A (101)-oriented surface of TiHf2Ge2 (space group P4/mbm) (9.8-Å-thick slab) was studied in r2SCAN, where its E_vac − EF equals 3.81 eV. V_{P}^× (site 4 of 4) in Al2InP3 (space group R3) (calculated in a cell of 48 atoms) was studied in r2SCAN, where its total magnetization of the cell equals 1 μB and its largest on-site spin moment equals 0.082 μB.